Simulation summary

| crystal | system | theory | remark | result |
|---|---|---|---|---|
| amorphous HfO2 | interstitial Ti, mean over sites | DFT-HSE06 | this method missed its lab check; a learned potential made the glass | vertical CTL (+2 → +3) vs. VBM 2.68 eV; vertical (Franck–Condon) +2 → +3 transition level below the CBM 2.97 eV; vertical CTL (+1 → +2) vs. VBM 3.49 eV; vertical (Franck–Condon) +1 → +2 transition level below the CBM 2.18 eV |
| amorphous InGaZnO4 | tellurium-for-indium substitution (Te_In), mean over sites | DFT-HSE06 | this method missed its lab check; a learned potential made the glass; often inside a band | vertical CTL (+2 → +3) vs. VBM 0.02 eV; vertical (Franck–Condon) +2 → +3 transition level below the CBM 2.67 eV; vertical CTL (+1 → +2) vs. VBM -0.16 eV; vertical (Franck–Condon) +1 → +2 transition level below the CBM 2.89 eV |
| a-Si40N40O20 | C substituting for Si, arithmetic mean over sites | DFT-HSE06 | this method missed its lab check in oxides; a learned potential made the glass; only 2 of 6 sites gave a value | vertical CTL (-2 → -1) vs. VBM 0.86 eV; vertical (Franck–Condon) -2 → -1 transition level below the CBM 3.80 eV |
| amorphous Al2SiO5 | Ga on Al's site, mean over sites | DFT-HSE06 | this method missed its lab check; a learned potential made the glass; HSE06 spreads holes too much in silica; only 1 of 6 sites gave a value | vertical CTL (+1 → 0) vs. VBM 1.51 eV; vertical (Franck–Condon) +1 → 0 transition level below the CBM 4.17 eV |
| amorphous GeO2 | H on O's site, mean over sites | DFT-HSE06 | this method missed its lab check; a learned potential made the glass; often inside a band | vertical CTL (0 → -1) vs. VBM 5.32 eV; vertical (Franck–Condon) 0 → -1 transition level below the CBM -0.10 eV |
| a-Zr33.33O66.67 | W substituting for Zr, arithmetic mean over sites | DFT-HSE06 | this method missed its lab check; a learned potential made the glass; only 2 of 6 sites gave a value | vertical CTL (0 → -1) vs. VBM 5.12 eV; vertical (Franck–Condon) 0 → -1 transition level below the CBM 0.19 eV |
| a-Zr16.67Si16.67O66.67 | B interstitial, arithmetic mean over sites | DFT-HSE06 | this method missed its lab check; a learned potential made the glass; only 1 of 6 sites gave a value | vertical CTL (+3 → +2) vs. VBM 5.06 eV; vertical (Franck–Condon) +3 → +2 transition level below the CBM 0.57 eV; vertical CTL (+2 → +1) vs. VBM 5.42 eV; vertical (Franck–Condon) +2 → +1 transition level below the CBM 0.23 eV |
| a-In40O60 | Si substituting for O, arithmetic mean over sites | DFT-HSE06 | this method missed its lab check; a learned potential made the glass; only 1 of 5 sites gave a value | vertical CTL (-2 → -1) vs. VBM 1.57 eV; vertical (Franck–Condon) -2 → -1 transition level below the CBM 0.63 eV |
| amorphous TiO2 | S on O's site, mean over sites | DFT-HSE06 | this method missed its lab check; a learned potential made the glass | vertical CTL (-1 → 0) vs. VBM 3.00 eV; vertical (Franck–Condon) -1 → 0 transition level below the CBM 1.24 eV |
| a-Sc40O60 | C interstitial, arithmetic mean over sites | DFT-HSE06 | this method missed its lab check; a learned potential made the glass | vertical CTL (+1 → +2) vs. VBM 1.94 eV; vertical (Franck–Condon) +1 → +2 transition level below the CBM 3.54 eV; vertical CTL (+1 → 0) vs. VBM 5.02 eV; vertical (Franck–Condon) +1 → 0 transition level below the CBM 0.47 eV; vertical CTL (0 → +1) vs. VBM 1.87 eV; vertical (Franck–Condon) 0 → +1 transition level below the CBM 3.61 eV |
| a-Sn33.33O66.67 | As substituting for Sn, arithmetic mean over sites | DFT-HSE06 | this method missed its lab check; a learned potential made the glass | vertical CTL (0 → +1) vs. VBM 0.92 eV; vertical (Franck–Condon) 0 → +1 transition level below the CBM 1.41 eV; vertical CTL (-1 → 0) vs. VBM 0.81 eV; vertical (Franck–Condon) -1 → 0 transition level below the CBM 1.50 eV |
| amorphous HfSiO4 | Lu on Hf's site, mean over sites | DFT-HSE06 | this method missed its lab check; a learned potential made the glass; only 1 of 6 sites gave a value | vertical CTL (-1 → 0) vs. VBM 0.16 eV; vertical (Franck–Condon) -1 → 0 transition level below the CBM 5.72 eV |
| a-Ta28.57O71.43 | vacancy on the O site, arithmetic mean over sites | DFT-HSE06 | this method missed its lab check; a learned potential made the glass | vertical CTL (+1 → +2) vs. VBM 3.25 eV; vertical (Franck–Condon) +1 → +2 transition level below the CBM 1.65 eV; vertical CTL (0 → +1) vs. VBM 2.79 eV; vertical (Franck–Condon) 0 → +1 transition level below the CBM 2.11 eV; vertical CTL (-1 → 0) vs. VBM 3.49 eV; vertical (Franck–Condon) -1 → 0 transition level below the CBM 1.42 eV |
| a-Te33.33O66.67 | C substituting for O, arithmetic mean over sites | DFT-HSE06 | this method missed its lab check; a learned potential made the glass; only 2 of 6 sites gave a value | vertical CTL (0 → +1) vs. VBM 0.69 eV; vertical (Franck–Condon) 0 → +1 transition level below the CBM 3.28 eV |
| a-Si33.33O66.67 | vacancy on the O site, arithmetic mean over sites | DFT-HSE06 | this method missed its lab check; a learned potential made the glass; HSE06 spreads holes too much in silica | vertical CTL (+2 → +1) vs. VBM 5.77 eV; vertical (Franck–Condon) +2 → +1 transition level below the CBM 1.72 eV; vertical CTL (+1 → 0) vs. VBM 5.18 eV; vertical (Franck–Condon) +1 → 0 transition level below the CBM 2.31 eV; vertical CTL (-1 → 0) vs. VBM 5.34 eV; vertical (Franck–Condon) -1 → 0 transition level below the CBM 2.15 eV |
| a-Si42.86N57.14 | La substituting for Si, arithmetic mean over sites | DFT-HSE06 | this method missed its lab check in oxides; a learned potential made the glass; only 2 of 6 sites gave a value | vertical CTL (0 → -1) vs. VBM 1.61 eV; vertical (Franck–Condon) 0 → -1 transition level below the CBM 2.56 eV |